We ran HSE12s on PdTiGe (#189) and found that its computed band gap is 0.0 eV.
We ran DFT (LDA) on AlScCd4O7 (#194) (remark: doubtful: it includes the strain energy of another functional's geometry) and found that its ΔH_f is -2.0 eV atom⁻¹.